Calculated properties

[r²SCAN] Al7Pt4Y3 in C2/m: C46 = -1.5 GPa
[r2SCAN+U] Fe2Ti2O7 in C2/m: C11 = 302 GPa, C12 = 128 GPa, C13 = 110 GPa, C22 = 189 GPa, C23 = 110 GPa, C33 = 236 GPa
[r2SCAN+U] Bi3CrO7 in C2221: C44 = 76.3 GPa, C55 = 65.3 GPa, C66 = 54.9 GPa
[r2SCAN+rVV10] AuITe in P21/c: C46 = -4.2 GPa
[r²SCAN] BaSr2Zn2 in C2/c: C44 = 5.5 GPa, C55 = 9.3 GPa, C66 = 5.3 GPa, C15 = -1.9 GPa, C25 = -4.9 GPa, C35 = -2.5 GPa
[r2SCAN+U] F3O5V3 in Cc: C44 = 50.2 GPa, C55 = 35.1 GPa, C66 = 44.9 GPa, C15 = -2.4 GPa, C25 = 0.2 GPa, C35 = 1.8 GPa
[r²SCAN] Zr6InBi in Amm2: C44 = 41.7 GPa, C55 = 31.6 GPa, C66 = 57.8 GPa
[r²SCAN] Ti6In2Si in P-62m: C11 = 172 GPa, C12 = 77.8 GPa, C13 = 78.8 GPa, C33 = 136 GPa, C44 = 66.5 GPa
[r²SCAN] Cu6HfSi2 in P4/mmm: C11 = 210 GPa, C12 = 118 GPa, C13 = 146 GPa, C33 = 201 GPa, C44 = 86.7 GPa, C66 = 76.8 GPa
[r2SCAN+U] CoF5Ga in C2/c (remark: elastically unstable): C44 = -7.7 GPa, C55 = 69.0 GPa, C66 = 1.0 GPa, C15 = 58.8 GPa, C25 = -22.7 GPa, C35 = -13.3 GPa
[r2SCAN+rVV10] PtSSe in R-3m: C11 = 171 GPa, C12 = 58.4 GPa, C13 = 21.6 GPa, C33 = 31.3 GPa, C44 = 13.5 GPa, C14 = 2.2 GPa
[r²SCAN] As2Cu6Sr in P4/mmm: C11 = 164 GPa, C12 = 11.4 GPa, C13 = 62.8 GPa, C33 = 112 GPa, C44 = 33.5 GPa, C66 = 8.9 GPa